Simulation summary

Calculations on amorphous 54.5HfO$_{2}$–20.1La$_{2}$O$_{3}$–9.7Al$_{2}$O$_{3}$–15.6ZrO$_{2}$ (mol%) with r2SCAN (remark: a learned potential made the glass) yield a static dielectric constant of 20.5.

With r2SCAN, we obtain for amorphous 24.7Al$_{2}$O$_{3}$–32.9HfO$_{2}$–30.1TiO$_{2}$–12.3Ta$_{2}$O$_{5}$ (mol%) (remark: a learned potential made the glass) a static dielectric constant of 17.0.

With r2SCAN with HSE06's shift, we obtain for a-La$_{0.55}$Hf$_{0.45}$O$_{1.031}$N$_{0.463}$ (remark: a learned potential made the glass) a calculated E$_{g}$ (Tauc) of 3.23 eV and a refractive index n at λ = 633 nm of 2.300.

With r2SCAN with HSE06's shift, we obtain for amorphous 39.9Al$_{2}$O$_{3}$–30.8ZrO$_{2}$–29.4SiO$_{2}$ (mol%) (remark: a learned potential made the glass) a calculated E$_{g}$ (Tauc) of 5.62 eV and a refractive index n at λ = 633 nm of 1.775.

Calculations on amorphous 72Al$_{2}$O$_{3}$–28Nb$_{2}$O$_{5}$ (mol%) with r2SCAN+rVV10 (remark: a learned potential made the glass) yield a ρ of 3.798 g cm⁻³, a Young's modulus of 138 GPa, an average cation coordination of 4.94, a mean bond length ⟨d⟩ of 1.868 Å and a ΔE$_{form}$ of -3.09 eV per atom.

With r2SCAN with HSE06's shift, we obtain for a-Ge$_{31}$Te$_{48}$Se$_{21}$ (remark: a learned potential made the glass; this method failed a lab check: Tauc gap, between like materials) a calculated E$_{g}$ (Tauc) of 0.805 eV.

Calculations on a-Sb$_{5}$Se$_{95}$ with r2SCAN with HSE06's shift (remark: a learned potential made the glass; this method failed a lab check: Tauc gap, between like materials) yield a calculated E$_{g}$ (Tauc) of 1.45 eV.

With r2SCAN+rVV10, we obtain for amorphous Sb5Te62Se33 (remark: a learned potential made the glass) a ρ of 5.437 g cm⁻³, a Young's modulus of 18.5 GPa, a mean coordination number of 2.25 and a ΔE$_{form}$ of 0.0768 eV per atom.

Calculations on amorphous Si19Se48.6Te32.4 with r2SCAN+D3 (remark: a learned potential made the glass) yield an energy of formation per atom of -0.163 eV per atom.

Calculations on amorphous 68.4ZnO–23.7Ga$_{2}$O$_{3}$–7.9In$_{2}$O$_{3}$ (mol%) with r2SCAN+rVV10 (remark: a learned potential made the glass) yield a ρ of 5.624 g cm⁻³, a Young's modulus of 102 GPa, an average cation coordination of 4.42, a mean bond length ⟨d⟩ of 1.974 Å and a ΔE$_{form}$ of -1.76 eV per atom.

Calculations on amorphous Sr57Si43 oxynitride with 25% N with HSE06 (remark: a learned potential made the glass) yield a calculated band gap including tail states of 3.58 eV.

Calculations on amorphous Hf51Y35La14 oxide with r2SCAN (remark: a learned potential made the glass) yield a static dielectric constant of 18.7.